First-principles data

r2SCAN gives hexagonal CaCuBi [P63/mmc, #194] an incompressibility of 51 GPa.
r²SCAN+U predicts that monoclinic VO2 [C2/c, #15] (remark: the magnetic order is undecided) has a maximum on-site magnetic moment of 1.50 μB, a μ_0M of 0.33 T and a min(E_non-FM) − E_FM of 1 meV per magnetic atom.
r2SCAN gives hexagonal Mg2HfCrC2N2 [P63/mmc, #194] an incompressibility of 176 GPa.
r2SCAN gives rhombohedral ZrFe2Cu [R3m, #160] a net magnetic moment μ of 0.08 Bohr magnetons per atom.